Simulation summary

With RPBE on rescaled r²SCAN geometries, we obtain for decohesion at a (10-10) layer of carbon atoms substituting for nitrogen in TaN (#187) (WC-type structure, 2.95 C per nm² or 1 per 4 primitive surface cells, neutral cell, cleaved between planes 1.70 Å apart, N-terminated on one side and Ta-terminated on the other) (remark: not checked against measurements; may be of another magnetic state; the clean faces are a reconstruction, which may need heat to form) an E_seg per C atom (bulk → relaxed cleavage surface, negative values weaken cohesion) of 0.30 eV, a relaxed (W_sep − W_sep,pure)/W_sep,pure of 4.8 % and a relaxed W_sep (total for the two surfaces) of 3.06 J/m².